formula & space group & method & result \\
\hline
Os$_2$LaB$_2$ & #70 & DFT-r2SCAN & Fermi-level DOS including spin-orbit effects 0.32 per eV per atom; spin-orbit-corrected cohesive energy E$_{coh}$ 6.87 eV atom⁻¹ \\
rhombohedral Ac1 La1 N2 & R$\bar{3}$m & DFT-r2SCAN & Fermi-level DOS including spin-orbit effects 0.02 per eV per atom \\
Sn$_4$Pd$_4$Sr$_3$ & #12 & DFT-r2SCAN & Fermi-level DOS including spin-orbit effects 0.46 per eV per atom \\
Cu4TeSe3 & Pmn21 & DFT-r2SCAN & Fermi-level DOS including spin-orbit effects 0.70 per eV per atom \\
Pt$_2$NiSi$_4$ & #166 & DFT-r2SCAN & Fermi-level DOS including spin-orbit effects 0.31 per eV per atom; spin-orbit-corrected cohesive energy E$_{coh}$ 5.24 eV atom⁻¹ \\
Pd$_2$NiSb$_6$ & #162 & DFT-r2SCAN & Fermi-level DOS including spin-orbit effects 0.36 per eV per atom \\
Re$_4$YSi$_2$ & #136 & DFT-r2SCAN & Fermi-level DOS including spin-orbit effects 0.48 per eV per atom \\
Ga$_8$Ir$_3$Er$_3$ & #71 & DFT-r2SCAN & Fermi-level DOS including spin-orbit effects 0.42 per eV per atom \\
Ba2GaSnSe5 & Cmc21 & r2SCAN+rVV10 & Fermi-level DOS including spin-orbit effects 0.30 per eV per atom \\
TaHfN$_2$ & #57 & DFT-r2SCAN & Fermi-level DOS including spin-orbit effects 0.28 per eV per atom; spin-orbit-corrected cohesive energy E$_{coh}$ 7.31 eV atom⁻¹ \\
ScMnBa$_2$Te$_5$ & #36 & r2SCAN+rVV10 & Fermi-level DOS including spin-orbit effects 0.27 per eV per atom \\
NbHf$_3$Se$_8$ & #166 & r2SCAN+rVV10 & Fermi-level DOS including spin-orbit effects 0.19 per eV per atom \\